Compound & Symmetry & Functional & Remark & Alloy formation enthalpy from the C2/m parent compounds PdPt6 and PdFe6 [meV/atom] \\
\hline
Pt5FePd & Cm & SCAN+rVV10 & doubtful: it includes the strain energy of another functional's geometry & -152.6 \\
PtFe5Pd & Cm & DFT-PBEsol & doubtful: the cell and its end members may not have kept one structure & -41.65 \\